DFT results

| formula | system | method | remark | a_iso (14N, atom with the most spin, q = +2) [MHz] |
|---|---|---|---|---|
| nitrogen substituting for oxygen near the interface of amorphous HfO₂ on amorphous InGa₃Zn₂O₈ | site with 2 Hf and 1 In neighbors in amorphous InGa₃Zn₂O₈, 0.1 Å away from interface 1 | DFT-HSE06 | one site in one model; this method missed its lab check | 34.3 |